[DFT (r2SCAN)] YAG (Y3Al5O12), K incorporated on the Al sublattice (K_Al), lattice site of multiplicity 16 and Wyckoff letter a, bonded to 6 O, bond lengths averaging 1.92 Å: unpaired-electron count n_unp at a net charge of +2 = 0.0
[DFT (r2SCAN)] Zn4SeS3 (P-43m), interstitial Co, an ordered alloy (remark: a lower state may be missing): unpaired-electron count n_unp at a net charge of +2 = 3, unpaired-electron count n_unp at a net charge of +1 = 2, unpaired-electron count n_unp at a net charge of 0 = 1, μ_Co in the PAW sphere at defect charge state q = +2 = 2.33 μ_B, μ_Co in the PAW sphere at defect charge state q = +1 = 1.86 μ_B, μ_Co in the PAW sphere at defect charge state q = 0 = 1.15 μ_B